First-principles data

| formula | space group | method | theoretical minimum direct band gap [eV] |
|---|---|---|---|
| YGaO2S | P4mm | WC | 1.839 |